Calculated properties

MnFeNi4 (space group C2/m, monoclinic) | r²SCAN | nearest neighbours (Ni–Ni): 2.44 Å | nearest neighbours (Fe–Ni): 2.46 Å | nearest neighbours (Mn–Ni): 2.50 Å
Y6IrO12 (space group R-3) | r²SCAN | mean spins with what they induce (Ir): 3 μB